ordered HgS₀.₅Se₀.₅ (space group #156) was studied in GGA-PBEsol, where its calculated band gap equals 0.00 eV.
The (100) surface of CoNiSi₄ (space group #12) (12.3 Å film) was studied in LDA, where its calculated band gap equals 0.00 eV.
TiSnPt₂S₂Se₆ (space group #8) was studied in HSE03, where its calculated band gap equals 0.55 eV.
A (112̄0) slab of MoN (about 9 Å thick, with Nb for the outermost Mo) was studied in GGA-PBEsol, where its calculated band gap equals 0.00 eV.
Within GGA-PBEsol, the (001) surface of Hf3CN2 (space group Immm) (19.3 Å film) is found to have a calculated band gap of 0.00 eV.
When bulk BN (cubic, F-43m) is measured, the band gap is 6.4 eV. Within HSE06, the (110) surface of BN (space group #216) (7.6 Å film) is found to have a calculated band gap of 3.88 eV.
The (010) surface of PtNi₂Al₃ (space group #65) (18.5 Å film) was studied in GGA-PBEsol, where its calculated band gap equals 0.00 eV.
Within GGA-PBEsol, the (100) surface of ordered GaSe₀.₅S₀.₅ (space group #31) (3.7 Å film) is found to have a calculated band gap of 1.13 eV.
Measurements on bulk AlN (adamantine, P63mc) find a band gap of 6.2 eV (300 K). Within HSE06+D3(BJ)-ATM, the (101̄0) surface of AlN (16.2 Å film) is found to have a calculated band gap of 3.97 eV.
In experiments on bulk NiBi (B8_1, P63/mmc), the band gap is 0 eV (a metal, no gap). The (112̄0) surface of NiAs-type NiBi (10.3 Å film) was studied in r²SCAN, where its calculated band gap equals 0.00 eV.
The (112̄0) surface of Al₂NP (space group #156) (6.9 Å film) was studied in HSE06, where its calculated band gap equals 2.48 eV.
ordered CrCl₁.₅Br₁.₅ (space group #146) was studied in rev-vdW-DF2, where its calculated band gap equals 1.42 eV.
The (112̄0) surface of Cd₂MgS₃ (space group #156) (4.1 Å film) was studied in GGA-PBEsol, where its calculated band gap equals 2.50 eV.
The (110) surface of ordered Ba₀.₅Sr₀.₅O (space group #123) (5.4 Å film) was studied in HSE06@PBE, where its calculated band gap equals 3.00 eV.
In3Ga3Al2N8 (space group Pm) was studied in GLLB-SC, where its calculated band gap equals 1.94 eV.
Within r²SCAN, Ta₂WMoN₄ (space group #8) is found to have a calculated band gap of 0.00 eV.
Within PBE0@PBE, the (100) surface of ordered Sr₀.₅Ca₀.₅H₂ (space group #31) (7.5 Å film) is found to have a calculated band gap of 4.84 eV.
The (101̄0) surface of NiCu₂Al₃ (space group #164) (10.7 Å film) was studied in GGA-PBEsol, where its calculated band gap equals 0.00 eV.
Within HSE06, PbSnTe₂ (space group #166) is found to have a calculated band gap of 0.59 eV.
In the lab, bulk C (phase not stated) shows a band gap of 5.3 eV. The (0001) surface of lonsdaleite (C) (space group #194) (10.4 Å film, hydrogen-capped) was studied in HSE06@PBE, where its calculated band gap equals 3.12 eV.
Within r²SCAN, the (001) surface of alpha-NaHg (5.3 Å film) is found to have a calculated band gap of 0.00 eV.
Within PBE+D3(BJ), a sheet of Bi2SSeTe (space group R3m) (1 layer) is found to have a calculated band gap of 0.99 eV.
Within HSE06, the (100) surface of Si₃GeSn₂ (space group #44) (6.2 Å film, hydrogen-capped) is found to have a calculated band gap of 1.59 eV.
Within GGA-PBE, Lu3ScAu4Sn4 (space group P-43m) (remark: doubtful: the gap is so narrow that the bands may be crossed or inverted) is found to have a calculated band gap of 0.07 eV.